Computed values

Within PBE, 3C-SiC:VV⁰ [cap: 3 × Ge, strain (%): (+2, +2, +2)] is found to have a zero-phonon line of 1.222 eV, a Huang-Rhys factor S of 0.999 and a Stark dipole along z of -4.86 D.

hexagonal boron nitride containing substitutional carbon at B(0,0), B(1,2), N(1,1) and N(1,2), oxygen at N(-1,1) and beryllium at B(-1,1) under a strain of (+1%, +1%) was studied in ΔSCF with r²SCAN (spin-purified singlet), where its zero-phonon line equals 1.970 eV.